Compound  Space group  Functional  Remark  Formation energy [eV/atom]
InSc2Al2N5  Imm2  SG4  doubtful: it includes the strain energy of another functional's geometry  -1.11